ZnCdSSe (Pm) (-2% uniaxial strain parallel to [010]) was studied in r2SCAN, where its harmonic average of the effective mass of holes over crystal directions equals 0.320 m0, its strain energy per atom equals 2.143 meV/atom and its axial stress under uniaxial loading (tensile positive) equals -1.351 GPa.
In the lab, unstrained TiO2 (anatase, I41/amd) shows a hole mass of 0.8 m_e (298 K). Within r²SCAN+SOC, titanium dioxide (Fm-3m) (at the lattice parameters of HfO2) is found to have a harmonic average of the effective mass of holes over crystal directions of 0.573 m0.
Within PBEsol, beta-Si3N4 (P63/m) is found to have a harmonic average of the effective mass of holes over crystal directions of 1.015 m0.
Al2NP (Cm) was studied in r2SCAN, where its harmonic average of the effective mass of holes over crystal directions equals 0.456 m0.
ordered Sn0.2Ge0.4Si0.4 (Cm) was studied in optB86b-vdW (remark: doubtful: the gap is so narrow that the bands may be inverted), where its harmonic average of the effective mass of holes over crystal directions equals 0.088 m0.
Within SCAN, La3Y3TaNbO14 (P1) (-1.6% biaxial strain parallel to (001)) is found to have a harmonic average of the effective mass of holes over crystal directions of 1.831 m0.
Si2GeO6 (C222) (-1% biaxial strain parallel to (010)) was studied in PBE+D3(BJ) (remark: doubtful), where its harmonic average of the effective mass of holes over crystal directions equals 2.841 m0.
Within PBE+D3(BJ), LiAsF4 (C2/m) (remark: doubtful) is found to have a harmonic average of the effective mass of holes over crystal directions of 4.228 m0.
ordered GaP0.2As0.8 (R3m) (+1.5% biaxial strain parallel to (0001)) was studied in r2SCAN, where its harmonic average of the effective mass of holes over crystal directions equals 0.142 m0, its strain energy per atom equals 5.141 meV/atom and its average in-plane stress (tensile positive) equals 2.506 GPa.
SnGeN2 (Ima2) (+2.4% shear strain between [001] and [100]) was studied in PBEsol, where its harmonic average of the effective mass of holes over crystal directions equals 0.568 m0, its strain energy per atom equals 1.206 meV/atom and its shear component of the stress tensor equals 1.170 GPa.
yttrium scandate (P3m1) was studied in PBE, where its harmonic average of the effective mass of holes over crystal directions equals 0.917 m0.
calcite lutetium borate (R-3c) (+1% biaxial strain parallel to (0001)) was studied in r²SCAN+D3(BJ), where its harmonic average of the effective mass of holes over crystal directions equals 1.345 m0.